First-principles data

r²SCAN+D3(BJ) gives the Y3Sb2S (10-10) surface (space group P-3m1, #164) (14.4 Å film) a work function of 3.36 eV.

SCAN+rVV10 gives the KCrS2 (10-10) surface (space group P-3m1, #164) (9.3 Å film) a valence band maximum below the vacuum level of 4.56 eV.

hybrid DFT (HSE06) predicts that the LaZn2As2 (11-20) surface (space group P-3m1, #164) (8.5 Å film) has a density of states within about 0.2 eV of the Fermi energy of 0.417 states/eV per atom.

hybrid DFT (HSE06) predicts that RuRhPt2Al4 (space group P4mm, #99) (remark: doubtful: it includes the strain energy of another functional's geometry) has an enthalpy of formation of -1.16 eV atom⁻¹.